First-principles data

corundum (aluminum oxide), complex formed by zinc substituting for aluminum and a hydrogen interstitial, charge +1, spin 1/2, about C1 symmetry, nucleus: Al with 6 O at 1.83 to 2.11 Å, 1.98 Å from the atom with the most spin
functional: DD-PBE0 on HSE06 geometries
remark: the isotropic part lacks core polarization
²⁷Al Fermi contact coupling A_iso: -12.8 MHz
²⁷Al anisotropic hyperfine constant b (A∥ = a + 2b): 0.95 MHz

wurtzite AlN (P63mc), B on Al's site next to Be on Al's site, charge 0, spin 1/2, about C1 symmetry, nucleus: Al with 4 N at 1.87 to 1.95 Å, 1.95 Å from the atom with the most spin
functional: r2SCAN on HSE06 geometries
remark: the isotropic part lacks core polarization
²⁷Al Fermi contact coupling A_iso: -27.0 MHz
²⁷Al anisotropic hyperfine constant b (A∥ = a + 2b): 0.62 MHz